At the r²SCAN on HSE06 geometries level, C on O's site next to P on Si's site in α-quartz SiO2 (P3221) (charge +1, spin 1, about C1 symmetry, nucleus: P with 3 O at 1.53 Å and 1 C at 1.71 Å, part of the defect, 1.71 Å from the atom with the most spin) shows a net spin on the atom (in its Voronoi cell) of 0.054 electrons.

At the DD-PBE0 on HSE06 geometries level, a fluorine-on-oxygen substitution in bixbyite yttrium(III) oxide (charge 0, spin 1/2, about C1 symmetry, nucleus: Y with 5 O at 2.21 to 2.37 Å and 1 F at 2.60 Å, with the most spin) (remark: this charge is never the stable one) shows a net spin on the atom (in its Voronoi cell) of 0.229 electrons.